Calculated properties

* (EtCp)Rh(CO)2/purge/H2/purge sequence for thermal ALD of Rh on Rh(111), doses: 10 Pa for 2 s then 100 Pa for 10 s, with 5 s purges: a mean-field microkinetic model on rev-vdW-DF2 (worse than guessing on published processes) (remark: this model missed its lab check; the model has no sink for the precursor's carbon, so any that stays limits growth; no growth of Rh; that may be false, as this functional puts deposition too far uphill) net Rh GPC at 100 °C 0.12 atoms/nm²